Relaxed structures from a DFT study of Co substituting for Si at the (011) twin boundary in MnP-type NiSi

They can include metastable forms and reference structures, such as a clean host or a free molecule. Learned potentials proposed many of the starting structures, and made any amorphous part.

A periodic cell (CoNi48Si47, net moment 2.1 μB), relaxed in r2SCAN:
96
Lattice="10.2221 0 0 0 10.034 0 0 0 11.1379" pbc="T T T"
Si 5.848 0.834 0.432
Si 0.716 4.164 0.428
Si 5.834 4.173 0.423
Si 0.717 7.539 0.428
Si 5.833 7.531 0.423
Co 0.657 0.836 0.598
Ni 7.43 2.515 1.022
Ni 2.354 2.587 1.024
Ni 2.322 5.851 1.017
Ni 7.423 5.852 1.012
Ni 2.354 9.118 1.024
Ni 7.43 9.187 1.022
Ni 4.887 2.505 1.695
Ni 4.878 5.852 1.698
Ni 9.991 5.852 1.698
Ni 4.887 9.2 1.695
Ni 9.901 2.65 1.794
Ni 9.901 9.055 1.793
Si 3.217 0.836 2.207
Si 8.422 0.835 2.261
Si 3.289 4.195 2.301
Si 8.349 4.22 2.32
Si 3.289 7.51 2.301
Si 8.349 7.484 2.32
Si 1.434 2.523 3.181
Si 6.555 2.493 3.214
Si 1.457 5.852 3.22
Si 6.542 5.852 3.231
Si 1.434 9.182 3.181
Si 6.555 9.212 3.214
Ni 4.919 0.835 3.779
Ni 10.076 0.836 3.792
Ni 4.956 4.177 3.817
Ni 10.057 4.223 3.836
Ni 4.955 7.527 3.817
Ni 10.057 7.481 3.835
Ni 2.385 0.835 4.457
Ni 7.516 0.835 4.479
Ni 2.4 4.177 4.49
Ni 7.496 4.175 4.499
Ni 2.4 7.529 4.491
Ni 7.496 7.53 4.499
Si 3.99 2.498 5.068
Si 9.12 2.514 5.063
Si 3.999 5.852 5.085
Si 9.094 5.853 5.111
Si 3.99 9.207 5.069
Si 9.12 9.191 5.062
Si 0.721 0.835 5.993
Si 5.824 0.835 5.979
Si 0.719 4.189 6.009
Si 5.821 4.177 6.016
Si 0.718 7.514 6.008
Si 5.821 7.526 6.016
Ni 2.318 2.504 6.591
Ni 7.43 2.504 6.579
Ni 2.322 5.852 6.597
Ni 7.42 5.852 6.612
Ni 2.318 9.2 6.592
Ni 7.431 9.199 6.579
Ni 4.873 2.498 7.267
Ni 9.992 2.514 7.256
Ni 4.88 5.852 7.284
Ni 9.98 5.852 7.289
Ni 4.873 9.207 7.267
Ni 9.992 9.19 7.256
Si 8.386 0.835 7.842
Si 3.269 0.835 7.869
Si 3.271 4.175 7.86
Si 8.385 4.17 7.864
Si 3.272 7.53 7.86
Si 8.384 7.535 7.866
Si 1.432 2.491 8.809
Si 6.562 2.499 8.78
Si 1.441 5.852 8.79
Si 6.568 5.852 8.815
Si 1.431 9.214 8.811
Si 6.563 9.204 8.78
Ni 10.056 0.835 9.309
Ni 4.97 0.834 9.37
Ni 4.961 4.175 9.37
Ni 10.063 4.171 9.378
Ni 4.961 7.529 9.369
Ni 10.064 7.533 9.379
Ni 2.421 0.837 10.035
Ni 2.4 4.185 10.046
Ni 2.4 7.52 10.047
Ni 7.526 0.836 10.051
Ni 7.531 4.15 10.058
Ni 7.531 7.554 10.059
Si 3.998 2.502 10.637
Si 4.012 5.852 10.638
Si 9.109 5.852 10.635
Si 3.997 9.204 10.637
Si 9.207 2.44 10.707
Si 9.207 9.265 10.706

A periodic cell (CoNi48Si47, net moment 1.5 μB), relaxed in r2SCAN:
96
Lattice="10.2221 0 0 0 10.034 0 0 0 11.1379" pbc="T T T"
Si 5.975 0.838 0.425
Si 0.833 4.214 0.379
Si 5.966 4.18 0.408
Si 0.833 7.496 0.378
Si 5.966 7.532 0.407
Ni 7.558 2.517 1.016
Ni 2.492 2.716 0.975
Ni 2.462 5.856 1.019
Ni 7.54 5.855 1.007
Ni 2.49 8.995 0.975
Ni 7.559 9.193 1.016
Ni 5.033 2.53 1.689
Ni 10.009 2.734 1.731
Ni 5.017 5.857 1.696
Ni 10.109 5.856 1.693
Ni 10.01 8.977 1.728
Ni 5.032 9.183 1.688
Co 1.248 0.839 1.807
Si 3.449 0.84 2.08
Si 8.626 0.838 2.2
Si 3.436 4.215 2.319
Si 8.452 4.237 2.326
Si 3.435 7.498 2.319
Si 8.452 7.475 2.325
Si 6.697 2.492 3.206
Si 1.525 2.627 3.186
Si 1.582 5.856 3.224
Si 6.664 5.856 3.243
Si 1.524 9.086 3.186
Si 6.697 9.221 3.205
Ni 5.038 0.838 3.755
Ni 10.16 0.841 3.849
Ni 5.09 4.172 3.827
Ni 10.17 4.251 3.844
Ni 5.09 7.54 3.827
Ni 10.17 7.462 3.843
Ni 2.475 0.839 4.411
Ni 7.644 0.84 4.463
Ni 2.531 4.183 4.509
Ni 7.613 4.173 4.505
Ni 2.531 7.53 4.509
Ni 7.613 7.54 4.505
Si 4.097 2.479 5.063
Si 9.241 2.533 5.075
Si 4.134 5.856 5.081
Si 9.201 5.857 5.129
Si 4.097 9.234 5.064
Si 9.242 9.181 5.073
Si 0.844 0.839 6.008
Si 5.946 0.839 5.961
Si 0.841 4.198 6.019
Si 5.937 4.166 6.024
Si 0.839 7.514 6.018
Si 5.937 7.546 6.024
Ni 2.436 2.497 6.609
Ni 7.549 2.498 6.579
Ni 2.45 5.857 6.584
Ni 7.527 5.856 6.612
Ni 2.435 9.214 6.609
Ni 7.55 9.213 6.579
Ni 4.987 2.481 7.268
Ni 10.117 2.526 7.265
Ni 5.002 5.856 7.276
Ni 10.092 5.856 7.288
Ni 4.987 9.232 7.268
Ni 10.117 9.187 7.265
Si 8.524 0.84 7.843
Si 3.396 4.178 7.849
Si 3.396 7.535 7.849
Si 3.365 0.839 7.918
Si 8.496 4.173 7.853
Si 8.496 7.539 7.854
Si 1.539 2.485 8.847
Si 6.689 2.494 8.775
Si 1.566 5.856 8.762
Si 6.685 5.856 8.808
Si 1.538 9.228 8.848
Si 6.689 9.217 8.775
Ni 10.161 0.84 9.345
Ni 5.096 0.838 9.376
Ni 5.089 4.173 9.356
Ni 10.181 4.189 9.354
Ni 5.088 7.539 9.355
Ni 10.182 7.523 9.354
Ni 2.534 4.215 10.021
Ni 7.652 4.151 10.045
Ni 2.534 7.497 10.021
Ni 7.652 7.561 10.046
Ni 2.49 0.84 10.103
Ni 7.668 0.84 10.054
Si 4.121 2.51 10.625
Si 4.154 5.857 10.628
Si 9.214 5.856 10.619
Si 4.119 9.203 10.625
Si 9.326 2.462 10.69
Si 9.327 9.252 10.689

A periodic cell (CoNi48Si47, net moment 1.1 μB), relaxed in r2SCAN:
96
Lattice="10.2221 0 0 0 10.034 0 0 0 11.1379" pbc="T T T"
Si 5.988 7.548 0.43
Si 5.977 0.837 0.455
Si 0.891 4.249 0.524
Si 5.964 4.207 0.454
Si 0.857 7.605 0.462
Ni 2.473 5.889 1.048
Ni 7.584 5.878 1.031
Ni 2.479 9.186 1.046
Ni 7.593 9.206 1.032
Ni 7.537 2.53 1.061
Ni 2.616 2.582 1.174
Ni 5.061 2.526 1.732
Ni 5.035 5.891 1.717
Ni 10.136 5.893 1.73
Ni 5.043 9.203 1.72
Ni 10.082 9.215 1.735
Ni 10.072 2.575 1.813
Si 3.414 0.829 2.287
Si 8.556 0.863 2.292
Si 8.537 4.208 2.31
Si 3.459 4.252 2.349
Si 8.552 7.547 2.303
Si 3.425 7.556 2.308
Si 1.581 2.519 3.242
Si 1.605 5.875 3.243
Si 6.719 5.873 3.225
Si 1.577 9.226 3.19
Si 6.72 9.214 3.227
Si 6.707 2.514 3.261
Ni 5.096 0.833 3.819
Ni 10.218 0.84 3.816
Ni 5.124 4.213 3.839
Ni 10.216 4.233 3.839
Ni 5.109 7.538 3.818
Ni 10.219 7.514 3.836
Ni 2.548 0.836 4.509
Ni 7.662 0.841 4.503
Ni 2.552 4.201 4.521
Ni 7.658 4.201 4.506
Ni 7.66 7.536 4.497
Ni 2.546 7.555 4.496
Si 4.157 2.516 5.072
Si 9.26 2.529 5.06
Si 4.144 5.877 5.098
Si 9.256 5.87 5.114
Si 4.149 9.203 5.086
Si 9.264 9.194 5.073
Si 0.854 0.83 6.009
Si 5.978 0.834 6.015
Si 0.858 4.199 6.014
Si 5.976 4.197 6.024
Si 0.871 7.516 6.014
Si 5.976 7.514 6.008
Ni 2.478 2.51 6.585
Ni 7.575 2.527 6.592
Ni 2.47 5.855 6.617
Ni 7.576 5.851 6.618
Ni 2.468 9.194 6.595
Ni 7.569 9.18 6.581
Ni 10.122 2.521 7.236
Ni 10.125 9.168 7.248
Ni 5.031 2.515 7.273
Ni 5.02 5.857 7.295
Ni 10.137 5.859 7.3
Ni 5.021 9.182 7.273
Si 3.452 0.826 7.847
Si 8.5 0.828 7.815
Si 3.42 4.178 7.881
Si 8.539 4.179 7.887
Si 3.408 7.528 7.88
Si 8.53 7.525 7.878
Si 1.598 2.46 8.706
Si 6.712 2.506 8.794
Si 1.591 5.854 8.822
Si 6.701 5.863 8.813
Si 1.578 9.204 8.785
Si 6.697 9.165 8.778
Ni 10.149 0.733 9.24
Ni 5.137 0.83 9.378
Ni 5.106 4.167 9.398
Ni 10.213 4.185 9.388
Ni 5.097 7.518 9.385
Ni 10.212 7.534 9.391
Ni 2.64 0.762 9.992
Ni 7.623 0.791 10.046
Ni 2.561 4.182 10.076
Ni 7.65 4.191 10.077
Ni 7.685 7.541 10.072
Ni 2.536 7.552 10.072
Si 9.11 2.436 10.626
Si 4.141 2.475 10.666
Si 4.138 5.855 10.654
Si 9.279 5.852 10.662
Si 4.157 9.195 10.665
Si 9.327 9.26 10.687
Co 0.992 2.215 10.796

A periodic cell (CoNi80Si79, net moment 1.9 μB), relaxed in r2SCAN with the first 24 atoms held:
160
Lattice="5.111 6.4961 0 -5.111 6.4961 0 0 0 28.746" pbc="T T T"
Ni 1.278 2.086 0
Ni -1.278 2.733 0
Ni -1.278 5.334 0
Ni 3.833 5.334 0
Ni -3.833 5.981 0
Ni 1.278 5.981 0
Ni 1.278 8.582 0
Ni -1.278 9.229 0
Si -0.401 0.762 0.951
Si 0.401 4.01 0.951
Si -0.401 7.258 0.951
Si 0.401 10.507 0.951
Si -2.846 5.54 1.96
Si 2.265 5.54 1.96
Si -2.265 8.788 1.96
Si 2.846 8.788 1.96
Si -0.291 2.292 26.787
Si 0.291 5.54 26.787
Si -0.291 8.788 26.787
Si 0.291 12.036 26.787
Si -2.956 4.011 27.796
Si 2.155 4.01 27.796
Si -2.155 7.258 27.796
Si 2.956 7.258 27.796
Ni -1.216 4.219 2.687
Ni -3.893 7.468 2.69
Ni 1.218 7.467 2.689
Ni -1.215 10.716 2.685
Ni 1.318 3.676 3.071
Ni -1.315 6.921 3.071
Ni 3.795 6.921 3.073
Ni 1.318 10.172 3.074
Si -0.348 2.359 3.85
Si 0.348 5.605 3.852
Si -0.347 8.854 3.852
Si 0.348 12.103 3.852
Si -2.183 4.035 4.796
Si 2.93 4.04 4.792
Si -2.915 7.283 4.794
Si 2.19 7.289 4.797
Ni 1.247 2.745 5.584
Ni -1.234 5.984 5.598
Ni 3.871 5.986 5.597
Ni 1.238 9.241 5.597
Ni -1.315 2.164 5.937
Ni -3.788 5.403 5.936
Ni 1.321 5.407 5.939
Ni -1.316 8.663 5.942
Si 0.37 0.868 6.693
Si -0.347 4.099 6.726
Si 0.358 7.359 6.711
Si -0.361 10.607 6.735
Si -2.164 5.749 7.686
Si 2.914 5.769 7.686
Si -2.912 9.021 7.675
Si 2.19 9.004 7.679
Ni 3.884 7.734 8.442
Ni 1.236 4.458 8.487
Ni -1.235 7.708 8.474
Ni 1.264 10.946 8.459
Ni -1.299 3.862 8.811
Ni -3.762 7.137 8.758
Ni 1.306 7.133 8.784
Ni -1.319 10.374 8.819
Si -0.315 12.342 9.479
Si -0.361 5.822 9.616
Si 0.363 9.074 9.64
Si 0.392 2.563 9.651
Si -2.263 7.466 10.548
Si 2.866 7.479 10.528
Si -2.907 4.157 10.561
Si 2.169 4.222 10.579
Ni -1.221 2.864 11.345
Ni -3.852 6.09 11.297
Ni 1.202 6.157 11.309
Ni -1.276 9.37 11.334
Ni 3.862 5.615 11.439
Ni -1.367 5.552 11.701
Ni 1.325 2.356 11.817
Ni 1.312 8.845 11.759
Si -0.282 0.91 12.419
Si -0.353 7.488 12.354
Si 0.232 4.275 12.573
Si 0.006 10.743 12.65
Co 2.49 4.672 12.998
Si -2.984 5.567 13.399
Si 2.956 8.776 13.41
Si -2.137 8.882 13.556
Ni 1.265 7.37 14.071
Ni -1.253 6.804 14.307
Ni 3.792 6.762 14.318
Ni 1.316 10.102 14.316
Ni -1.316 4.202 14.445
Ni -3.831 7.455 14.383
Ni 1.148 3.438 14.521
Ni -1.197 10.582 14.863
Si 0.462 5.541 15.241
Si -0.166 8.63 15.343
Si -0.503 2.186 15.356
Si 0.41 12.065 15.352
Si 2.656 7.207 16.185
Si -2.876 3.983 16.345
Si -2.273 7.265 16.269
Si 2.194 4.072 16.389
Ni 1.198 2.109 17.02
Ni -1.234 5.358 17.04
Ni 3.884 5.379 17.087
Ni 1.234 8.576 17.236
Ni -1.298 9.175 17.338
Ni -3.787 5.912 17.445
Ni -1.349 2.63 17.455
Ni 1.283 5.901 17.481
Si -0.347 0.73 18.205
Si 0.296 3.968 18.211
Si -0.397 7.24 18.199
Si 0.342 10.492 18.239
Si -2.903 8.878 19.11
Si -2.19 5.631 19.157
Si 2.919 5.656 19.166
Si 2.193 8.907 19.249
Ni -1.237 3.7 19.996
Ni -3.863 6.946 19.962
Ni 1.226 6.954 19.964
Ni -1.258 10.202 19.959
Ni 1.307 4.284 20.274
Ni -1.331 7.529 20.296
Ni 3.804 7.542 20.296
Ni 1.313 10.799 20.328
Si 0.379 2.341 21.062
Si -0.361 5.597 21.078
Si 0.338 8.848 21.081
Si -0.369 12.096 21.074
Si 2.912 4.002 22.037
Si -2.919 7.244 22.045
Si 2.189 7.255 22.036
Si -2.196 4.004 22.067
Ni -1.238 2.056 22.819
Ni -3.878 5.306 22.825
Ni 1.239 5.309 22.817
Ni -1.246 8.551 22.828
Ni 1.315 2.647 23.145
Ni 3.792 5.896 23.149
Ni -1.313 5.896 23.16
Ni 1.305 9.141 23.159
Si 0.367 0.702 23.951
Si -0.364 3.948 23.953
Si 0.368 7.196 23.956
Si -0.375 10.447 23.955
Si -2.903 5.579 24.905
Si 2.211 5.579 24.902
Si -2.215 8.827 24.906
Si 2.899 8.828 24.902
Ni 1.239 3.653 25.676
Ni -1.241 6.902 25.675
Ni 3.87 6.903 25.673
Ni 1.239 10.149 25.674
Ni -1.335 4.205 26.054
Ni -3.777 7.452 26.057
Ni 1.336 7.453 26.057
Ni -1.337 10.702 26.059

A periodic cell (CoNi80Si79, net moment 1.3 μB), relaxed in r2SCAN with the first 24 atoms held:
160
Lattice="5.111 6.4961 0 -5.111 6.4961 0 0 0 28.746" pbc="T T T"
Ni 1.278 2.086 0
Ni -1.278 2.733 0
Ni -1.278 5.334 0
Ni 3.833 5.334 0
Ni -3.833 5.981 0
Ni 1.278 5.981 0
Ni 1.278 8.582 0
Ni -1.278 9.229 0
Si -0.401 0.762 0.951
Si 0.401 4.01 0.951
Si -0.401 7.258 0.951
Si 0.401 10.507 0.951
Si -2.846 5.54 1.96
Si 2.265 5.54 1.96
Si -2.265 8.788 1.96
Si 2.846 8.788 1.96
Si -0.291 2.292 26.787
Si 0.291 5.54 26.787
Si -0.291 8.788 26.787
Si 0.291 12.036 26.787
Si -2.956 4.011 27.796
Si 2.155 4.01 27.796
Si -2.155 7.258 27.796
Si 2.956 7.258 27.796
Ni -1.215 4.217 2.686
Ni -3.894 7.465 2.685
Ni 1.219 7.465 2.691
Ni -1.218 10.712 2.685
Ni 1.317 3.671 3.071
Ni -1.315 6.916 3.071
Ni 3.796 6.917 3.068
Ni 1.318 10.167 3.071
Si -0.345 2.351 3.848
Si -0.348 8.85 3.846
Si 0.348 12.097 3.844
Si 0.351 5.601 3.853
Si -2.177 4.019 4.791
Si 2.922 4.02 4.793
Si -2.923 7.269 4.793
Si 2.197 7.27 4.795
Ni 1.238 2.726 5.594
Ni -1.241 5.963 5.587
Ni 3.877 5.966 5.591
Ni 1.249 9.224 5.586
Ni -1.31 2.146 5.937
Ni -3.793 5.383 5.924
Ni 1.324 5.391 5.943
Ni -1.321 8.639 5.927
Si 0.363 0.84 6.703
Si -0.349 4.088 6.745
Si 0.363 7.344 6.685
Si -0.36 10.574 6.708
Si -2.202 5.728 7.668
Si 2.956 5.722 7.684
Si -2.936 8.98 7.68
Si 2.222 8.985 7.671
Ni -1.239 7.696 8.419
Ni 1.233 10.907 8.439
Ni 1.272 4.432 8.488
Ni 3.894 7.679 8.471
Ni 1.353 7.098 8.736
Ni -1.295 3.855 8.834
Ni -3.809 7.091 8.779
Ni -1.313 10.318 8.797
Si -0.332 5.828 9.481
Si 0.372 9.013 9.592
Si -0.351 12.263 9.602
Si 0.391 2.55 9.67
Si -2.954 4.092 10.532
Si -2.258 7.409 10.5
Si 2.921 7.435 10.535
Si 2.213 4.133 10.603
Ni 1.294 6.094 11.161
Ni -1.229 2.829 11.318
Ni -3.894 6.051 11.329
Ni -1.227 9.289 11.324
Ni -1.403 5.487 11.376
Ni 1.408 2.279 11.734
Ni 3.813 5.542 11.717
Ni 1.312 8.75 11.714
Si -0.31 7.324 12.336
Si -0.283 1.013 12.381
Si 0.307 10.674 12.441
Co 0 5.205 13.159
Si 2.165 5.518 13.333
Si -2.736 5.5 13.357
Si -2.116 8.849 13.434
Si 2.975 8.932 13.437
Ni -3.81 7.475 14.186
Ni 3.817 6.836 14.287
Ni 1.311 3.548 14.402
Ni -1.262 6.905 14.427
Ni 1.288 7.501 14.353
Ni 1.264 10.136 14.385
Ni -1.249 10.771 14.387
Ni -1.387 4.167 14.82
Si -0.33 2.224 15.277
Si 0.426 12.136 15.278
Si 0.383 5.55 15.399
Si -0.377 8.848 15.35
Si 2.298 4.077 16.311
Si -2.284 7.341 16.338
Si 2.807 7.314 16.256
Si -2.973 4.116 16.433
Ni 1.226 2.184 17.085
Ni -1.247 5.425 17.115
Ni 3.891 5.433 17.059
Ni 1.21 8.648 17.107
Ni -1.317 2.741 17.341
Ni -3.824 5.997 17.455
Ni 1.323 5.966 17.453
Ni -1.318 9.22 17.468
Si -0.376 0.832 18.191
Si 0.337 4.044 18.214
Si -0.358 7.282 18.231
Si 0.323 10.555 18.245
Si -2.211 5.693 19.188
Si 2.929 5.682 19.16
Si -2.931 8.932 19.181
Si 2.209 8.933 19.159
Ni -1.248 3.748 19.962
Ni -3.889 6.992 19.971
Ni 1.246 6.988 19.963
Ni -1.248 10.233 19.98
Ni 1.31 4.33 20.299
Ni -1.323 7.579 20.31
Ni 3.789 7.574 20.291
Ni 1.31 10.818 20.318
Si 0.35 2.388 21.074
Si -0.363 5.637 21.077
Si 0.362 8.872 21.08
Si -0.37 12.127 21.082
Si -2.192 4.024 22.049
Si -2.928 7.272 22.047
Si 2.195 7.268 22.044
Si 2.912 4.022 22.053
Ni -1.242 2.076 22.825
Ni -3.875 5.325 22.824
Ni 1.236 5.327 22.824
Ni -1.244 8.57 22.823
Ni 1.306 2.666 23.154
Ni -1.317 5.914 23.155
Ni 3.794 5.911 23.161
Ni 1.313 9.16 23.155
Si 0.366 0.717 23.957
Si -0.372 3.967 23.957
Si 0.367 7.215 23.954
Si -0.37 10.458 23.955
Si -2.901 5.584 24.905
Si 2.208 5.584 24.906
Si -2.214 8.832 24.904
Si 2.899 8.832 24.906
Ni 1.238 3.658 25.675
Ni -1.241 6.906 25.675
Ni 3.87 6.905 25.677
Ni 1.239 10.153 25.676
Ni -1.337 4.207 26.061
Ni -3.775 7.455 26.06
Ni 1.335 7.455 26.058
Ni -1.337 10.703 26.057

A periodic cell (CoNi80Si79, net moment 2.1 μB), relaxed in r2SCAN with the first 24 atoms held:
160
Lattice="5.111 6.4961 0 -5.111 6.4961 0 0 0 28.746" pbc="T T T"
Ni 1.278 2.086 0
Ni -1.278 2.733 0
Ni -1.278 5.334 0
Ni 3.833 5.334 0
Ni -3.833 5.981 0
Ni 1.278 5.981 0
Ni 1.278 8.582 0
Ni -1.278 9.229 0
Si -0.401 0.762 0.951
Si 0.401 4.01 0.951
Si -0.401 7.258 0.951
Si 0.401 10.507 0.951
Si -2.846 5.54 1.96
Si 2.265 5.54 1.96
Si -2.265 8.788 1.96
Si 2.846 8.788 1.96
Si -0.291 2.292 26.787
Si 0.291 5.54 26.787
Si -0.291 8.788 26.787
Si 0.291 12.036 26.787
Si -2.956 4.011 27.796
Si 2.155 4.01 27.796
Si -2.155 7.258 27.796
Si 2.956 7.258 27.796
Ni -1.218 4.213 2.689
Ni -3.894 7.461 2.688
Ni 1.218 7.461 2.692
Ni -1.22 10.709 2.69
Ni 1.315 3.665 3.072
Ni -1.317 6.911 3.071
Ni 3.794 6.912 3.073
Ni 1.314 10.16 3.071
Si -0.348 2.345 3.849
Si -0.352 8.842 3.849
Si 0.345 12.089 3.848
Si 0.346 5.593 3.851
Si -2.189 3.996 4.792
Si 2.919 4 4.796
Si -2.925 7.245 4.794
Si 2.189 7.247 4.797
Ni 1.239 2.699 5.595
Ni -1.246 5.942 5.592
Ni 3.867 5.943 5.599
Ni 1.236 9.197 5.587
Ni -1.318 2.117 5.936
Ni -3.798 5.359 5.932
Ni 1.314 5.364 5.941
Ni -1.328 8.616 5.938
Si 0.361 0.814 6.705
Si -0.354 4.057 6.718
Si 0.346 7.314 6.697
Si -0.363 10.553 6.72
Si -2.196 5.684 7.673
Si 2.916 5.681 7.685
Si -2.933 8.947 7.688
Si 2.183 8.926 7.67
Ni 3.872 7.635 8.448
Ni 1.234 4.388 8.501
Ni -1.255 7.64 8.466
Ni 1.243 10.873 8.459
Ni -1.319 3.779 8.784
Ni -3.793 7.05 8.782
Ni 1.301 7.05 8.75
Ni -1.317 10.286 8.802
Si -0.35 12.244 9.549
Si 0.36 2.483 9.624
Si -0.418 5.746 9.55
Si 0.378 8.985 9.601
Si 2.89 7.367 10.537
Si -2.893 4.113 10.553
Si 2.194 4.106 10.592
Si -2.229 7.375 10.56
Ni 1.163 6.061 11.14
Ni -1.231 2.799 11.345
Ni -3.87 6.041 11.308
Ni -1.235 9.282 11.311
Ni 3.798 5.468 11.563
Ni 1.308 2.24 11.749
Ni -1.341 5.494 11.7
Ni 1.345 8.753 11.712
Si -0.339 0.856 12.434
Si -0.252 7.398 12.436
Si 0.357 4.238 12.454
Si 0.236 10.673 12.46
Co 2.109 5.754 13.322
Si -2.944 5.689 13.419
Si -2.132 8.958 13.442
Si 2.951 8.895 13.458
Ni 1.253 3.608 14.417
Ni -1.267 4.357 14.36
Ni -1.26 6.954 14.386
Ni 3.873 6.973 14.441
Ni -3.81 7.595 14.366
Ni 1.298 10.239 14.375
Ni 1.241 7.707 14.452
Ni -1.264 10.842 14.486
Si 0.493 5.676 15.223
Si -0.417 2.423 15.345
Si -0.4 8.95 15.348
Si 0.428 12.188 15.327
Si -2.821 4.18 16.327
Si 2.279 4.198 16.305
Si -2.271 7.428 16.321
Si 2.81 7.428 16.319
Ni 1.226 2.283 17.037
Ni -1.19 5.521 17.018
Ni 3.902 5.528 17.038
Ni 1.219 8.767 17.076
Ni 1.318 6.049 17.44
Ni -1.316 2.808 17.46
Ni -3.779 6.061 17.451
Ni -1.314 9.312 17.451
Si -0.328 0.887 18.207
Si 0.34 4.136 18.208
Si -0.337 7.377 18.204
Si 0.345 10.638 18.212
Si -2.17 5.738 19.141
Si 2.931 5.743 19.147
Si -2.925 8.991 19.151
Si 2.185 8.991 19.17
Ni -1.238 3.792 19.967
Ni -3.858 7.038 19.962
Ni 1.246 7.038 19.964
Ni -1.24 10.291 19.961
Ni 1.32 4.383 20.287
Ni -1.311 7.628 20.282
Ni 3.801 7.629 20.285
Ni 1.322 10.882 20.29
Si 0.373 2.432 21.066
Si -0.363 5.681 21.069
Si 0.367 8.932 21.07
Si -0.362 12.179 21.067
Si -2.192 4.057 22.042
Si 2.92 4.058 22.037
Si -2.91 7.304 22.038
Si 2.199 7.306 22.04
Ni -1.234 2.11 22.812
Ni -3.87 5.36 22.811
Ni 1.242 5.361 22.812
Ni -1.235 8.607 22.813
Ni 1.318 2.695 23.149
Ni -1.311 5.943 23.154
Ni 3.8 5.944 23.151
Ni 1.316 9.191 23.154
Si 0.371 0.747 23.951
Si -0.364 3.994 23.953
Si 0.37 7.243 23.953
Si -0.365 10.491 23.953
Si -2.901 5.592 24.898
Si 2.211 5.593 24.898
Si -2.208 8.841 24.898
Si 2.903 8.841 24.898
Ni 1.241 3.664 25.674
Ni -1.239 6.912 25.675
Ni 3.873 6.912 25.674
Ni 1.241 10.159 25.675
Ni -1.336 4.212 26.056
Ni -3.773 7.46 26.058
Ni 1.338 7.46 26.058
Ni -1.336 10.708 26.057
